[r²SCAN] HfZrTiN3 (space group P3m1), neutral nitrogen vacancy (next to 3 Hf and 3 Ti), 24-atom cell, from the pure elements (remark: doubtful: it includes the strain energy of another functional's geometry): energy of formation = 3.5 eV
[GGA-PBE] B3Al3P5As (space group Pmm2), neutral phosphorus vacancy (site 2 of 3), 24-atom cell, from the pure elements: energy of formation = 2.9 eV
[PET-OMat-S (machine-learned potential)] MgCdSSe (space group P3m1), neutral magnesium vacancy, 36-atom cell, from the pure elements: energy of formation = 4.8 eV
[SevenNet-l3i5 (machine-learned potential)] V3Al (space group Pm-3n), neutral V vacancy, 32-atom cell, V-rich: energy of formation = 2.0 eV
[GGA-PBEsol] MgAgAs-type LuNiSb, neutral nickel vacancy, 24-atom cell, from the pure elements: energy of formation = 0.9 eV
[PET-OMat-S (machine-learned potential)] TiCrC2 (space group R-3m), neutral chromium-on-titanium antisite, 28-atom cell, from the pure elements: energy of formation = 2.1 eV
[GGA-PBEsol] Be5O4S (space group R3m), neutral oxygen vacancy (site 3 of 4), 40-atom cell, from the pure elements: energy of formation = 7.4 eV
[PBE+D3] Cu3TeS3Cl (space group R3m), neutral tellurium vacancy, 32-atom cell, from the pure elements (remark: doubtful: it includes the strain energy of another functional's geometry): energy of formation = 2.0 eV
[GGA-PBE] Hf2S3Se (space group P3m1), neutral selenium vacancy, 24-atom cell, from the pure elements (remark: doubtful: it includes the strain energy of another functional's geometry): energy of formation = 3.2 eV
[SevenNet-l3i5 (machine-learned potential)] SnSi5Ge6 (space group Pm), neutral germanium vacancy (site 5 of 6), 24-atom cell, from the pure elements: energy of formation = 2.6 eV
[r2SCAN+rVV10] Zr3Ni3Sb4 (space group I-43d), neutral antimony interstitial, 40-atom cell, from the pure elements: energy of formation = 4.8 eV
[GGA-PBE] InGa4Sb5 (space group Cm), neutral gallium-on-antimony antisite (site 3 of 5), 30-atom cell, from the pure elements: energy of formation = 1.0 eV
[PET-OMat-S (machine-learned potential)] PdNi (space group R-3m), neutral palladium vacancy, 32-atom cell, Ni-rich: energy of formation = 1.5 eV
[GGA-PBEsol] MoSiC2 (space group P-4m2), neutral silicon-on-carbon antisite, 32-atom cell, from the pure elements: energy of formation = 0.3 eV
[GGA-PBE] CdZnSi2O6 (space group R3), neutral cadmium-on-zinc antisite, 40-atom cell, from the pure elements (remark: doubtful: it includes the strain energy of another functional's geometry): energy of formation = 1.2 eV
[PET-MAD-S 1.6 (machine-learned potential)] WMo2ReS8 (space group Pmm2), neutral sulfur vacancy (next to 1 Mo and 2 Re), 24-atom cell, from the pure elements (remark: doubtful: it includes the strain energy of another functional's geometry): energy of formation = 1.8 eV
[PET-OMat-S (machine-learned potential)] Nb2CSn MAX phase (space group P63/mmc), neutral Sn vacancy, 32-atom cell, from the pure elements: energy of formation = 1.6 eV
[r²SCAN] rhombohedral CsGeI3, neutral iodine vacancy, 45-atom cell, from the pure elements: energy of formation = 2.5 eV
[LDA] SnSi4C5 (space group P3m1), neutral Si vacancy (site 2 of 4), 30-atom cell, from the pure elements (remark: doubtful: it includes the strain energy of another functional's geometry): energy of formation = 7.7 eV
[MACE-MPA-0 (machine-learned potential)] Li4Au2SiSn (space group R3m), neutral gold vacancy (11-fold site), 32-atom cell, from the pure elements: energy of formation = 1.5 eV
[MACE-MPA-0 (machine-learned potential)] β-V2N, neutral nitrogen vacancy (site 1 of 2), 27-atom cell, N-rich: energy of formation = 3.2 eV
[r²SCAN] GaAl2As3 (space group P3m1), neutral arsenic vacancy (next to 3 Al and 1 Ga), 24-atom cell, from the pure elements: energy of formation = 4.2 eV
[GGA-PBEsol] Pt2Si (space group Fmmm), neutral platinum vacancy, under +1.2% of biaxial strain in the (110) plane, 24-atom cell, Pt-rich: energy of formation = 2.1 eV
[SevenNet-0+D3(BJ) (machine-learned potential)] Bi3SbSTe5 (space group P1), neutral bismuth vacancy (site 3 of 3), 30-atom cell, from the pure elements: energy of formation = 1.3 eV